DFT results

1. LiAlSe2 (I-42d), Al-site Ge (GeAl), x_Ge = 10%: DFT-r2SCAN net μ_spin per cell 0.999 μ_B, largest local magnetic moment (spin contribution) 0.170 μ_B
2. ScSb5Se3Te6 (Cm): DFT (LDA) conduction-band effective mass 0.25 m₀